DFT results

## monoclinic HfO2, (Ta_Hf–Mg_Hf) defect complex, charge -2, spin 1/2, about C1 symmetry, nucleus: Mg with 6 O at 2.04 to 2.26 Å, part of the defect, 3.15 Å from the atom with the most spin
DD-PBE0 on HSE06 geometries results
remark: the isotropic part lacks core polarization
A_iso(²⁵Mg): -1.22 MHz
²⁵Mg axial hyperfine parameter b (A∥ = a + 2b): -0.14 MHz

## rocksalt MgO, (H_i–Ga_Mg) defect complex, charge +1, spin 1/2, about C4v symmetry, nucleus: Mg with 6 O at 1.93 to 2.12 Å, 2.97 Å from the atom with the most spin
r2SCAN on HSE06 geometries results
remark: this charge is never the stable one; the isotropic part lacks core polarization
A_iso(²⁵Mg): -8.47 MHz
²⁵Mg axial hyperfine parameter b (A∥ = a + 2b): -0.74 MHz

## wurtzite OZn, (Mg_Zn–Cu_Zn) defect complex, charge 0, spin 1/2, about C1 symmetry, nucleus: Mg with 4 O at 1.95 to 1.97 Å, part of the defect, 3.24 Å from the atom with the most spin
PBEsol on HSE06 geometries results
remark: the isotropic part lacks core polarization
A_iso(²⁵Mg): 0.31 MHz
²⁵Mg axial hyperfine parameter b (A∥ = a + 2b): -0.11 MHz

## sapphire (Al2O3), (Mg_Al–Ca_Al) defect complex, charge -1, spin 1/2, about C1 symmetry, nucleus: Mg with 6 O at 1.91 to 2.21 Å, part of the defect, 1.99 Å from the atom with the most spin
PBEsol on HSE06 geometries results
remark: the isotropic part lacks core polarization
A_iso(²⁵Mg): 2.19 MHz
²⁵Mg axial hyperfine parameter b (A∥ = a + 2b): 0.17 MHz

## beta-Ga2O3 in C2/m, no. 12, (Mg_Ga–Al_Ga) defect complex, charge 0, spin 1/2, on the Ga site with 6 O at a mean 2.00 Å and the Ga site with 6 O at a mean 2.00 Å, about C1 symmetry, nucleus: Mg with 6 O at 1.97 to 2.17 Å, part of the defect, 2.17 Å from the atom with the most spin
DD-PBE0 on HSE06 geometries results
remark: the isotropic part lacks core polarization
A_iso(²⁵Mg): 1.77 MHz
²⁵Mg axial hyperfine parameter b (A∥ = a + 2b): -0.27 MHz

## monoclinic ZrO2 in P21/c, Mg on Zr's site next to Ti on Zr's site, charge -1, spin 1/2, about C1 symmetry, nucleus: Mg with 6 O at 2.10 to 2.27 Å, part of the defect, 2.17 Å from the atom with the most spin
HSE06 results
remark: this charge is never the stable one; the isotropic part lacks core polarization
A_iso(²⁵Mg): 2.23 MHz
²⁵Mg axial hyperfine parameter b (A∥ = a + 2b): -0.26 MHz

## wurtzite AlN in P6_3mc, no. 186, (H_i–Mg_Al) defect complex, charge -1, spin 1/2, about Cs symmetry, nucleus: Mg with 4 N at 2.02 to 2.05 Å, part of the defect, 2.32 Å from the atom with the most spin
r2SCAN on HSE06 geometries results
remark: this charge is never the stable one; the isotropic part lacks core polarization
A_iso(²⁵Mg): -0.57 MHz
²⁵Mg axial hyperfine parameter b (A∥ = a + 2b): -0.17 MHz

## 4H-SiC in P63mc, Mg on Si's site next to interstitial O, 4H polytype, charge +1, spin 1/2, on the quasi-cubic site of Si, about C1 symmetry, nucleus: Mg with 1 O at 1.99 Å and 4 C at 2.02 to 2.46 Å, part of the defect, 2.1 Å from the atom with the most spin
r2SCAN on HSE06 geometries results
remark: the isotropic part lacks core polarization
A_iso(²⁵Mg): 5.30 MHz
²⁵Mg axial hyperfine parameter b (A∥ = a + 2b): -3.75 MHz